Computed values

La₃RuAg (Pnma, #62) by r2SCAN with the coupling to phonons => r2SCAN electronic specific heat coefficient γ, including any spin-orbit correction 18.26 mJ/(mol K²)